Within binary-encounter-Bethe (BEB) theory on G0W0 levels//ωB97X-D3(BJ), gaseous ZnCl(NSi2H6) (name: chloro(disilylamido)zinc) (remark: this method missed its lab check) is found to have a peak total electron-impact ionization cross section of 16.0 Å².
Within LAK on r²SCAN geometries, an O atom (bonded to 1 In, 1 Ga and 2 Zn; 2.56 Å from the defect) at an O vacancy with one H 2.9 Å away (charge -1; as H on metal; the missing O was bonded to 1 Ga and 2 Zn; the metals nearest to the vacant site are Ga at 1.5 Å, Zn at 1.7 Å, Zn at 1.8 Å, Zn at 2.7 Å and Ga at 3.3 Å) in amorphous In-Ga-Zn oxide (In:Ga:Zn = 1:3:6) (remark: such values missed their lab check; a learned potential made the glass; metals trap two of the electrons, and in HSE06 such forms are almost never as stable as charge +1) is found to have a quadrupole coupling C_Q of ¹⁷O of -2.45 MHz.
Within r²SCAN-D4/SMD//B3LYP-D4, the aqueous cleavage of the Si-Ge bond of Si(GeH3)(OH)2-GeH3 (a cluster model of SiGe) by water (6 further explicit waters, in pure water, an alternative to the lowest path found, direct path with no adduct) (remark: this method missed its lab check; ωB97M-V's barriers for Ge and SiGe are far above those from measured etch rates) is found to have a Gibbs energy barrier at 25 °C (largest rise from the reactants or any minimum reached first) of 60.9 kJ/mol.
Mo_{Ga} in β-Ga2O3 (C2/m, no. 12) (charge 0, spin 3/2, on the Ga site with 6 O at a mean 2.00 Å, about Cs symmetry, nucleus: Ga with 4 O at 1.83 to 1.87 Å, 3.43 Å from the atom with the most spin, mean of 2 alike) was studied in HSE06 (remark: the isotropic part lacks core polarization), where its isotropic ⁶⁹Ga hyperfine coupling a equals 13.4 MHz and its axial ⁶⁹Ga hyperfine coupling b (A∥ = a + 2b) equals 0.69 MHz.
Within PW6B95-D3(BJ)//ωB97X-D3(BJ), the product-side complex on the gas-phase ligand-exchange pathway from TaH3I2 + SiH4 to TaH4I + SiH3I (singlet state) (remark: not checked against measurements) is found to have an enthalpy at 298 K relative to the separated reactants of 27.3 kJ/mol.
Within r²SCAN-D4/SMD//B3LYP-D4, H3O⁺-promoted hydrolysis of the Ge–O bond of the SiGe oxide model cluster GeF3-OSiH3 in water (3 added explicit waters, c(etchant) = 1 mol/L, along the associative path) (remark: this method missed its lab check; in ωB97M-V/SMD it lies below a neighboring minimum, so is no barrier from that side) is found to have a Gibbs energy of the fourth transition state relative to the separated reactants (H transfer, 25 °C) of -13.8 kJ/mol.
Within r2SCAN, Cl on O's site in amorphous InGaZnO4 of low density (5.53 g/cm³) (mean over sites) (remark: a learned potential made the glass; not checked against measurements; the sites that gave a value needn't be typical; some of the neutral vacancies are shallow in r2SCAN, and may ionise in a larger cell) is found to have a Fermi level, counted upwards from the conduction band minimum, at which the ion takes two electrons and parts into a neutral O vacancy and a distant ion (charge +1) of 0.48 eV.
An O atom (in C8H21HfO4; bonded to H, C and Hf; donating an H bond to O) of reacted Hf(OEt)4 (turned into C8H21HfO4 (with H from the slab, on O)) on OH-terminated α-cristobalite SiO2(101) bearing 4.9 single Si–OH groups per square nanometer (surface coverage 0.61 nm⁻²) was studied in HSE06 ΔSCF on r²SCAN+rVV10 geometries (remark: not checked against measurements; other products may be lower), where its core-level O 1s binding-energy shift (relative to O bonded to C and Hf in gaseous Hf(OEt)4, a mean over 4 such atoms) equals 2.24 eV.
SiH3N(CH3)2* → N(CH3)2* + SiH3* over CoSi(100) terminated by Co and Si, Cl precoverage 8.5 nm⁻² (1.17 nm² of surface per periodic cell) was studied in r²SCAN+rVV10//rev-vdW-DF2 (remark: the same calculation in rev-vdW-DF2 missed its lab check on clean surfaces' barriers; the surface itself rearranges; the layer rearranges into a higher form than its reference, and a lower one may exist; a lower path, on which other bonds change too, may exist; only an estimate, as no saddle converged; the slab's lower magnetic state isn't used; it binds differently on the clean surface), where its energy of the transition state less that on the clean surface, both relative to the gas equals 4.30 eV.
An O atom (bonded to 2 Ga at 1.82 Å) in In-Ga-O in the amorphous phase (In:Ga at. ratio 1:5) (defect-free, melt-quenched sample 4) was studied in HSE06 on r²SCAN geometries (remark: such values missed their lab check; a learned potential made the glass), where its quadrupole coupling C_Q of ¹⁷O equals -6.63 MHz.
Within optB86b-vdW on r²SCAN geometries, Zn diffusion via vacancies in RuSi (Pm-3m, no. 221) (replacing silicon, with a silicon-site vacancy as its partner) (remark: not checked against measurements; activation energies built on it missed their lab check) is found to have a migration barrier (in all three dimensions) of 1.79 eV and a top of the highest hop in which the guest moves (above the lowest guest-vacancy pair) of 1.79 eV.
Within RPBE, O GB diffusion in fcc Ir (along the Σ3(111)[1-10] STGB) (remark: the same calculation in r2SCAN missed its lab check) is found to have a segregation energy from its most stable site in bulk Ir (negative if bound) of -0.15 eV.
Within r²SCAN with HSE06 band edges, erbium replacing carbon in orthorhombic silicon carbodiimide nitride (Aea2) (remark: an unsure finite-size correction; the host's gap may be too narrow; this method missed its lab check; 4f levels left out) is found to have a transition level above valence band (+3/+2) of 1.01 eV and a transition level below conduction band (+3/+2) of 4.76 eV.
SiH2Cl2 adsorbed on Si-terminated C54-TiSi2(111) precovered with 5.9 I per nm² (1.36 nm² cell) was studied in optB88-vdW//rev-vdW-DF2 (remark: the same calculation in rev-vdW-DF2 missed its lab check on clean surfaces; the surface itself rearranges; the layer rearranges into a lower form than its reference), where its adsorption energy (negative if bound) equals -0.52 eV.
Within r²SCAN+rVV10, tetragonal P42/nmc ZrO2 (epitaxially strained to the (011) plane of the polar phase at -1% biaxial strain, in its own lowest-energy orientation) (remark: this method missed its lab check) is found to have an energy relative to the polar Pca21 film of 22.8 meV per formula unit.
Within transition-state theory with Eckart tunneling on ωB97M-V//ωB97X-D3(BJ), the gas-phase ligand exchange Ti(CH3)2Cp2 + BH3 → TiH(CH3)Cp2 + BH2CH3 (remark: not checked against measurements; overstated, as the saddle lies below the reactants) is found to have a log10 of the reaction probability per collision (100 °C, high-pressure limit) of -4.6, a log10 of the reaction probability per collision (200 °C, high-pressure limit) of -4.6, a log10 of the reaction probability per collision (300 °C, high-pressure limit) of -4.6 and a log10 of the reaction probability per collision (400 °C, high-pressure limit) of -4.6.